According to r2SCAN+rVV10, polar orthorhombic (Pca21) Hf0.5Zr0.5O2 with V on 6.25% of the cation sites and N on 3.12% of the anion sites (stress-free, one quasi-random Hf15Zr15V2O62N2 cell, uniform polarization reversal with the polar and spacer layers swapping roles) (remark: another path to the same state is lower) has a volume per cation site (at the transition state) of 35.27 Å³ and a calculated band gap (at the transition state) of 2.70 eV.
At the r2SCAN+rVV10 level, polar orthorhombic (Pca21) Hf0.5Zr0.5O2 with Al on 6.25% of the cation sites and compensating vacancies on 1.56% of the O sites ((111) film at +2% biaxial strain, one quasi-random Hf15Zr15Al2O63 cell, lowest unconstrained path found for polarization reversal in 32 formula units) shows a volume per cation site (at the transition state) of 33.93 Å³ and a calculated band gap (at the transition state) of 4.03 eV.
At the r2SCAN+rVV10 level, Ce-substituted ZrO2 with the tetragonal P42/nmc structure and an Ce cation fraction of 6.25% (coherent with the (001) plane of the polar phase at -3% biaxial strain, in its own most stable orientation, one SQS supercell (Zr30Ce2O64)) shows a volume per cation site of 33.31 Å³ and a mean in-plane stress (positive if tensile) of -8.3 GPa.
According to r2SCAN+rVV10, w-GaN:Lu with Lu at 8.33% of cation sites (film orientation (0001), +3% biaxial strain, Ga44Lu4N48 simulation cell, one quasi-random structure) has a volume per cation site of 24.33 Å³, a c/a ratio of 1.539, a mean internal parameter u of 0.3876 and a mean in-plane stress (positive if tensile) of 10.7 GPa.
At the r2SCAN+rVV10 level, ZrO2 + 9.38 at.% Mn (cation basis), orthorhombic Pbca, antipolar, with 4.69% of O sites empty to balance the dopant charge (no applied stress, one SQS realization with cell contents Zr29Mn3O61) shows a volume per cation site of 33.70 Å³ and a net spin moment of the cell (from a start with parallel spins) of 15 μB.
According to r2SCAN+rVV10, polar Pca2₁ ZrO2 with cation-site fractions of 3.12% In and 3.12% Nb (zero pressure, single Zr30InNbO64 SQS realization, uniform (no nucleation or domain walls) switching via Pbcm with through-plane O displacement past the cations) has a volume per cation site (at the transition state) of 33.01 Å³ and a calculated band gap (at the transition state) of 3.78 eV.
At the r2SCAN+rVV10 level, zb-GaN:Lu with Lu on 41.7% of cation sites (no applied stress, one SQS realization with cell contents Ga28Lu20N48) shows a volume per cation site of 26.63 Å³.
At the r2SCAN+rVV10 level, w-GaN:Sc with Sc at 8.33% of cation sites (zero stress, one Ga44Sc4N48 SQS supercell, best unconstrained minimum-energy path found for switching 48 f.u.) shows a volume per cation site (at the transition state) of 23.63 Å³, a c/a ratio (at the transition state) of 1.634 and a calculated band gap (at the transition state) of 2.29 eV.
At the r2SCAN+rVV10 level, NaCl-type Al0.67Sc0.33N with calcium substituting for 12.5% of the cations and charge-balancing vacancies at 4.17% of the nitrogen positions (no applied stress, one SQS realization with cell contents Al26Sc16Ca6N46) shows a volume per cation site of 20.56 Å³.
At the r2SCAN+rVV10 level, layered hexagonal (held flat) AlN with Mg on 8.33% of the cation sites and Hf on 8.33% of the cation sites (stress-free, one quasi-random Al40Mg4Hf4N48 cell) shows a volume per cation site of 20.48 Å³ and a c/a ratio of 1.262.
According to r2SCAN+rVV10, polar Pca2₁ Hf0.5Zr0.5O2 with cation-site fractions of 3.12% Sc and 3.12% Ta (zero pressure, single Hf15Zr15ScTaO64 SQS realization, uniform (no nucleation or domain walls) switching through the tetragonal phase) has a volume per cation site (at the transition state) of 33.46 Å³ and a calculated band gap (at the transition state) of 4.43 eV.
According to r2SCAN+rVV10, w-AlN:Sc with Sc at 41.7% of cation sites ((0001) film, biaxial strain ε = +2%, one Al28Sc20N48 quasirandom cell, lowest-lying unconstrained +P to −P path found, 48 f.u.) has a volume per cation site (at the transition state) of 23.23 Å³, a c/a ratio (at the transition state) of 1.397 and a calculated band gap (at the transition state) of 2.28 eV.
According to r2SCAN+rVV10, wurtzite GaN co-doped with Be (8.33% of cation sites) and Sn (8.33% of cation sites) (no applied stress, one SQS realization with cell contents Ga40Be4Sn4N48) has a volume per cation site of 22.58 Å³, a c/a ratio of 1.626 and a mean internal parameter u of 0.3772.
At the r2SCAN+rVV10 level, tetragonal (P42/nmc) HfO2 with Al on 6.25% of the cation sites and compensating vacancies on 1.56% of the O sites (clamped to the polar phase's (111) plane at -1% biaxial strain, in its own lowest orientation, one quasi-random Hf30Al2O63 cell) (remark: the tetragonal cell is distorted, and is tetragonal only on average) shows a volume per cation site of 32.89 Å³ and a mean in-plane stress (positive if tensile) of -1.1 GPa.
According to r2SCAN+rVV10, barium-doped Hf0.5Zr0.5O2 in the polar Pca2_1 phase, Ba on 6.25% of cation sites with compensating V_O on 3.12% of O sites (film orientation (111), -2% biaxial strain, Hf15Zr15Ba2O62 simulation cell, one quasi-random structure) has a volume per cation site of 33.35 Å³, a mean polar displacement of the anions from their fluorite sites of 0.309 Å and a mean in-plane stress (positive if tensile) of -7.9 GPa.
At the r2SCAN+rVV10 level, Al0.67Sc0.33N in the flat-layer P6_3/mmc-type hexagonal structure (planarity imposed), cation sites 12.5% occupied by Hf and 4.17% vacant for charge neutrality (no applied stress, one SQS realization with cell contents Al24Sc16Hf6N48) shows a volume per cation site of 23.05 Å³ and a c/a ratio of 1.251.